Calculations on the (110) facet of V$_{8}$Mo$_{3}$ (C2/m) (7.9 Å film) with HSE yield a calculated energy gap of 0.0 eV.
With HSE, we obtain for Rb3LiAg2Bi2 (Pm) a calculated energy gap of 1.0 eV.